According to r2SCAN+rVV10, GeV<sub>3</sub>OS<sub>4</sub> (P-1, #2) has a heat of formation of -1.25 eV atom⁻¹.
At the r2SCAN+rVV10 level, BaSO<sub>4</sub> (P4/nmm, #129) shows a net spin moment of 0.00 μ_B/atom.
According to PBEsol against the same structure relaxed again, B2 BaSe (compare: structure) has a ΔE (PBEsol) with respect to the trial's reported lower-lying structure of 145 meV per atom.
According to r2SCAN meta-GGA, SrHf<sub>2</sub>CoP<sub>4</sub> (C2/m, #12) has a largest local moment of 1.23 μB, a J<sub>s</sub> of 0.00 T, a modulus of the electron spin polarization P(E<sub>F</sub>) of 0.00 % and an E(lowest non-FM order) − E(FM) of -34 meV per magnetic atom.